Computed values

With r2SCAN+rVV10, we obtain for the reaction Ga-O + NH3 → Ga-NH2 + H-O of one molecule with one Ga-O bond in Ga2O3 in non-crystalline form (reaction product at one 1.78 Å bond chosen for a low-energy saddle point, where the attacked Ga had 4 O neighbours and the leaving O had 2 Ga, its other bond lying at 140° to this one) (remark: a learned potential made the glass; other bonds change too; the attacked bond doesn't fully break) a r(Ga_attacked–O_leaving) of 1.96 Å, a Ga–N_mol distance at the attacked Ga of 1.95 Å, a N(molecule)–H(transferred) distance of 2.22 Å and a distance between the leaving O and the transferred H of 0.99 Å.